{"compound": "P42/nmc tetragonal ZrO₂:(La,Cl), La on 3.12% of cation sites, Cl on 1.56% of anion sites", "system": "0 GPa, Zr₃₁LaO₆₃Cl quasirandom supercell, single configuration", "method": "DFT (PBEsol)", "remark": "not checked against measurements; the tetragonal cell is distorted, and is tetragonal only on average", "shortest edge of the pseudocubic cell [Å]": 5.113, "middle edge of the pseudocubic cell [Å]": 5.124, "longest edge of the pseudocubic cell [Å]": 5.250}